First-principles data

LDA+U gives Na2FeGeS4 (C2, #5) (spin spiral, turn angle 120°) a magnetic moment of 0.00 μB/atom.
WC gives Pt2PdMn3 (P3m1) (remark: not the ground state) a mean density of states in a window of roughly ±0.2 eV centred on EF of 1.077 states/eV per atom, a spin polarization near the Fermi level of -19.99 % and a maximum site-projected spin moment of 3.828 μ_B.
PET-OMAD-S (machine-learned potential) predicts that Rh2O3(II)-type indium sesquioxide (applied [001]–[010] shear of +2.4%) has a strain-induced change in total energy of 1.284 meV per atom and a σ_shear of 1.396 GPa.
optB86b-vdW gives Li4CoSn2S7 (C2, #5) a magnetic moment of 0.21 μB/atom.
PBEsol gives rorisite (CaFCl) (remark: without LO-TO splitting) a highest Γ-point phonon frequency of 339 cm^-1.
r2SCANh predicts that CsSe3 (P-1) has a calculated VBM–CBM gap of 1.51 eV.
SOGGA gives IrNi3Cu3Al (R3m, #160) (remark: doubtful: it includes the strain energy of another functional's geometry) an E_form of -0.06 eV/atom.
HSE06 predicts that ordered In0.75Ga0.25P0.5Sb0.5 (Pm, #6) has a mean density of states in a window of roughly ±0.2 eV centred on EF of 0.038 states/eV per atom.